{"compound": "NiVTe2", "space_group": "P-3m1", "method": "r²SCAN", "formation energy [eV/atom]": -0.3}
{"compound": "BiTaO4", "space_group": "I4_1/amd", "method": "r2SCAN+rVV10", "formation energy [eV/atom]": -2.3}
{"compound": "BeZnSi2As4", "space_group": "I-4", "method": "r2SCANh", "formation energy [eV/atom]": -0.3}
{"compound": "Zn4TeS3", "space_group": "Pmn2_1", "method": "r2SCAN+rVV10", "formation energy [eV/atom]": -0.8}
{"compound": "TmSbO4", "space_group": "P-1", "method": "r²SCAN", "formation energy [eV/atom]": -2.7}
{"compound": "Ti2Sn3O10", "space_group": "Cmm2", "method": "r2SCAN+rVV10", "formation energy [eV/atom]": -2.5}
{"compound": "C15 LaNi2", "lab value": "LaNi2 (phase not stated): formation enthalpy = -59.9 kJ/mol, or -0.207 eV/atom", "method": "r²SCAN", "formation energy [eV/atom]": -0.3}
{"compound": "La5InTe4", "space_group": "I4/m", "method": "GGA-PBEsol", "formation energy [eV/atom]": -1.4}
{"compound": "CoNi3Si8", "space_group": "Pm-3m", "method": "r²SCAN", "formation energy [eV/atom]": -0.4}
{"compound": "Bi2MgSnO6", "space_group": "R3", "method": "r2SCAN+rVV10", "formation energy [eV/atom]": -1.9}
{"compound": "Sr3WN3", "space_group": "P6_3/m", "method": "r²SCAN", "formation energy [eV/atom]": -1.0}
{"compound": "Cs2V5O13", "space_group": "I4mm", "method": "r2SCAN+U", "formation energy [eV/atom]": -2.4}
{"compound": "Hf4NiP", "space_group": "P4/mcc", "method": "r²SCAN", "formation energy [eV/atom]": -0.7}
{"compound": "MgZn7Se8", "space_group": "F-43m", "method": "r²SCAN", "formation energy [eV/atom]": -0.9}
{"compound": "HfNbB2", "space_group": "Amm2", "method": "r²SCAN", "formation energy [eV/atom]": -0.8}
{"compound": "Li2Pt", "space_group": "P6/mmm", "method": "r²SCAN", "formation energy [eV/atom]": -0.6}
{"compound": "SrCdGa4O8", "space_group": "Imm2", "method": "r²SCAN", "formation energy [eV/atom]": -2.1}
{"compound": "La6Mg23P", "space_group": "Fm-3m", "method": "r²SCAN", "formation energy [eV/atom]": -0.3}
{"compound": "Hg4CdSe5", "space_group": "I-4m2", "method": "r2SCAN+rVV10", "formation energy [eV/atom]": -0.3}
{"compound": "Cu2CoSiO5", "space_group": "P21", "method": "r2SCAN+U", "formation energy [eV/atom]": -1.5}
{"compound": "Ag4ZnIn", "space_group": "C2/m", "method": "r²SCAN", "formation energy [eV/atom]": 0.0}
{"compound": "Ag2HgSiTe4", "space_group": "I-4", "method": "HSEsol", "formation energy [eV/atom]": -0.2}
{"compound": "MgMnSi", "space_group": "P4/nmm", "method": "r²SCAN", "formation energy [eV/atom]": -0.2}
{"compound": "Y2Sc2Tl2O", "space_group": "I4/mmm", "method": "HSE", "formation energy [eV/atom]": -1.3}
{"compound": "ZrTi2O6", "space_group": "P1", "method": "r²SCAN", "formation energy [eV/atom]": -3.4}
{"compound": "SnSe2", "space_group": "I-42d", "lab value": "SnSe2 (P-3m1): formation enthalpy = -124.7 kJ/mol (298 K)", "method": "HSE06+D3", "formation energy [eV/atom]": -0.4}
{"compound": "SrMgAl", "space_group": "Imma", "method": "r²SCAN", "formation energy [eV/atom]": -0.2}
{"compound": "YAu3Ga2", "space_group": "C2/m", "method": "r²SCAN", "formation energy [eV/atom]": -0.6}
{"compound": "Ra2CuScO4", "space_group": "P4/mmm", "method": "r²SCAN", "formation energy [eV/atom]": -2.7}
{"compound": "GaAlI4", "space_group": "Pnna", "method": "HSE", "formation energy [eV/atom]": -0.7}
{"compound": "Ac2Ga2Te", "space_group": "R-3m", "method": "r2SCAN+D4", "formation energy [eV/atom]": -1.2}
{"compound": "MgHg4Te5", "space_group": "I-4m2", "method": "r²SCAN", "formation energy [eV/atom]": -0.4}